DFT results

r2SCAN predicts that Heusler MgNi2In has a density of states at the Fermi level of 0.567 states/eV per atom and a mean Fermi velocity of 6.117 10⁵ m/s.
LDA predicts that FeNbSe4 in Cm (-0.5% biaxial strain in the (100) plane) has a density of states at the Fermi level of 0.371 states/eV per atom.
r2SCAN+rVV10 gives NbSn2S3Se3 in P3m1, #156 (-4.5% biaxial strain in the (0001) plane, other dimensions held) a density of states at the Fermi level of 0.231 states/eV per atom.
PBE predicts that Sn4CuAu3 in P-3m1, #164 (+2% biaxial strain in the (0001) plane, other dimensions held) has a density of states at the Fermi level of 0.360 states/eV per atom, an energy relative to the unstrained cell of 8.192 meV/atom and a mean in-plane stress, positive in tension of 2.969 GPa.
PBEsol predicts that TaV2MoCN3 in P3m1, #156 has a density of states at the Fermi level of 0.274 states/eV per atom.
revPBE predicts that HfMoN2 in P-3m1, #164 has a density of states at the Fermi level of 0.242 states/eV per atom and a mean Fermi velocity of 3.935 10⁵ m/s.
In the lab, MnNi3 (Pm-3m) shows an ordered moment of 3.18 μB (Cu3Au type, ordered, for Mn, 298 K, neutron diffraction). r2SCAN+rVV10 gives Cu3Au-type MnNi3 a density of states at the Fermi level of 0.440 states/eV per atom, a spin polarisation near the Fermi level of -28.58 % and a largest spin moment on one atom of 3.600 μB.
PBEsol predicts that Hg3S2Se in P-3m1 (on the lattice of Pb3S2Se) (remark: doubtful) has a density of states at the Fermi level of 0.652 states/eV per atom.
WC predicts that RuWO5 in Amm2 (+1.5% biaxial strain in the (100) plane) has a density of states at the Fermi level of 0.228 states/eV per atom.
r2SCAN gives CuPdAgIn in F-43m, #216 a density of states at the Fermi level of 0.313 states/eV per atom and a mean Fermi velocity of 11.68 10⁵ m/s.
PBE gives TiWSi4 in F222, #22 a density of states at the Fermi level of 0.323 states/eV per atom.
LDA (VWN) predicts that Mn2FeCo in P4/mmm, #123 (-2% uniaxial strain along [001]) has a density of states at the Fermi level of 1.104 states/eV per atom, a mean Fermi velocity of 2.136 10⁵ m/s, a spin polarisation near the Fermi level of 69.32 % and a largest spin moment on one atom of 2.093 μB.
r2SCAN+SOC gives GaSb in I4mm, #107 (at 1.5 GPa) a density of states at the Fermi level of 0.484 states/eV per atom and a mean Fermi velocity of 8.598 10⁵ m/s.
WC gives Ga2NP in P3m1 (-3% biaxial strain in the (0001) plane) a density of states at the Fermi level of 0.113 states/eV per atom.
WC predicts that PtAsCu6 in Fm-3m, #225 (on the lattice of PdPtCu6) has a density of states at the Fermi level of 0.378 states/eV per atom.
PBEsol gives PbRuO3 in Pm-3m, #221 (at 5 GPa) a density of states at the Fermi level of 0.614 states/eV per atom, a spin polarisation near the Fermi level of -1.92 % and a largest spin moment on one atom of 0.562 μB.
PBEsol gives ε-FeSi-type NiSi a density of states at the Fermi level of 0.311 states/eV per atom and an energy relative to the Pnma structure of 85.42 meV/atom.
r2SCAN gives GaS in F-43m, #216 a density of states at the Fermi level of 0.834 states/eV per atom and a mean Fermi velocity of 3.706 10⁵ m/s.
LDA predicts that Mo3S4Se2 in P-3m1, #164 has a density of states at the Fermi level of 0.447 states/eV per atom.
PBE+D3(BJ) predicts that ReSSe in P63mc has a density of states at the Fermi level of 0.760 states/eV per atom, a shear modulus (Hill average) of 33.71 GPa, a Young's modulus (Hill average) of 84.13 GPa, an elastic constant C11 of 143.6 GPa, an elastic constant C12 of 10.21 GPa and an elastic constant C13 of 36.59 GPa.
PBEsol predicts that CaAg5 in P6/mmm, #191 (on the lattice of SrAg5) has a density of states at the Fermi level of 0.393 states/eV per atom.
PBEsol predicts that CoNi2Fe in P4/mmm has a density of states at the Fermi level of 0.854 states/eV per atom, a mean Fermi velocity of 3.050 10⁵ m/s, a spin polarisation near the Fermi level of -63.56 % and a largest spin moment on one atom of 2.779 μB.
PBE predicts that post-perovskite CaIrO3 (remark: doubtful) has a density of states at the Fermi level of 0.577 states/eV per atom and a largest spin moment on one atom of 0.303 μB.
PBEsol predicts that YB5C in P4mm, #99 has a density of states at the Fermi level of 0.259 states/eV per atom.